Calculated properties

Within HSE06-D3(BJ)//r²SCAN+rVV10, the etch step (*O)2Si(OH)2 + H3PO4(g) → (*O)Si(OH)2(OPO(OH)2) + *OH (H3PO4 breaking the Si-O back bond; once the site has reacted with 1 H2O) on silanol-terminated alpha-cristobalite SiO2 (101) surface, 4.9 OH nm⁻², all single silanols (periodic surface cell, 1.63 nm² in area) (remark: r2SCAN+rVV10 missed its lab check on barriers; a higher saddle may lie on the way; the saddle may be that of another motion) is found to have an activation barrier (from the adsorbed state) of 1.34 eV, a transition-state energy (relative to the separated reactants) of -0.21 eV and a reverse barrier of 0.63 eV.
Within RPBE//r²SCAN+rVV10, the reaction GeCl4(g) → GeCl3* + Cl* (dissociative adsorption) at the two atoms of one dimer (bare Si and bare Si) on otherwise H-covered Si(001)-2×1 (2.36 nm² cell) (remark: r2SCAN+rVV10 missed its lab check on barriers) is found to have an activation barrier (from the adsorbed state) of 0.23 eV, a transition-state energy (relative to the separated reactants) of 0.52 eV, a reverse barrier of 2.68 eV and an overall barrier (largest rise from any state to a later one) of 0.52 eV.